DFT results

HSE06 gives a defect pair of a substitutional Al impurity at the Zr site and a substitutional W impurity at the Hf site in ordered Hf0.5Zr0.5O2 (No. 7) (polar orthorhombic phase, Hf and Zr in alternate (001) planes, charge -1, spin 1, about C1 symmetry, nucleus: Al with 6 O at 1.89 to 2.08 Å, part of the defect, 3.19 Å from the atom with the most spin) (remark: the isotropic part lacks core polarization) a smallest-magnitude principal value of the ²⁷Al hyperfine tensor of 10.3 MHz, a principal ²⁷Al hyperfine coupling of second-largest magnitude of 10.5 MHz and an aluminum-27 A-tensor principal value with the largest magnitude of 12.7 MHz.
HSE06 gives Tc on Al's site in α-Al2O3 (R-3c) (charge -1, spin 1/2, about C3 symmetry, nucleus: Al with 6 O at 1.84 to 2.02 Å, 2.76 Å from the atom with the most spin, mean of 3 alike) (remark: the isotropic part lacks core polarization) a smallest-magnitude principal value of the ²⁷Al hyperfine tensor of 0.67 MHz, a principal ²⁷Al hyperfine coupling of second-largest magnitude of 0.77 MHz and an aluminum-27 A-tensor principal value with the largest magnitude of 2.77 MHz.
HSE06 predicts that a substitutional Au impurity at the Al site in wurtzite aluminum nitride (No. 186) (charge -1, spin 1/2, about C3v symmetry, nucleus: Al with 4 N at 1.89 to 1.91 Å, 4.96 Å from the atom with the most spin) (remark: the isotropic part lacks core polarization) has a smallest-magnitude principal value of the ²⁷Al hyperfine tensor of 10.0 MHz, a principal ²⁷Al hyperfine coupling of second-largest magnitude of 10.0 MHz and an aluminum-27 A-tensor principal value with the largest magnitude of 14.5 MHz.